Computed values

[SevenNet-0 (machine-learned potential)] Hf2 Mg3 Ni3 Zr1 in Amm2, no. 38: atomic volume = 17.2 A^3/atom
[mBEEF] Cr2 Si2 Yb1 in I4/mmm, no. 139, (100) surface, slab thickness = 7.4 Å (remark: doubtful): electron work function = 4.18 eV
[DFT-HSE06] Br1 Sb1 Sr2 in I41/amd, no. 141, (101) surface, slab thickness = 11.6 Å: ionization potential (IP) = 3.33 eV
[DFT-r2SCAN] Al5 Cu1 Ti6 in Cmmm, no. 65: electronic density of states near the Fermi level (within about 0.4 eV) = 0.849 states/eV per atom
[vdW-DF2] Bi2 La1 Lu1 O2 S4 in Imma, no. 74 (remark: doubtful: it includes the strain energy of another functional's geometry): E_mix (ref. LuOBiS2 and LaOBiS2, both P4/nmm) = 1.638 meV/atom
[DFT-HSE06] epsilon carbide (Fe3C), neutral B at an interstitial site (B_i), cell size N_atoms = 24: electronic density of states near the Fermi level (within about 0.4 eV) = 0.294 states/eV per atom, spin polarisation near the Fermi level = -61.75 %, total spin moment per cell = 44.72 μ_B, maximum local spin moment = 2.822 μ_B
[optB86b-vdW] WMo2ReSe8 in Pm, sheet, 2 layers: electronic density of states near the Fermi level (within about 0.2 eV) = 0.522 states/eV per atom
[DFT-PBEsol] Se1 V1 in Cmcm, no. 63, Mo atom occupying a vanadium lattice site (Mo_V), sublattice concentration 1/16: substitution energy = 1.43 eV